First-principles data

At the r2SCAN meta-GGA level, CsTlZnF6 (space group Imma) shows a Vzz(Zn) of -4.28 ×10²¹ V/m², an asymmetry parameter η of the Zn EFG tensor of 0.03, a modulus of the zinc nuclear quadrupole coupling e²Qq/h of 12.6 MHz and a position of the highest-frequency peak in the zinc NQR spectrum of 3.79 MHz.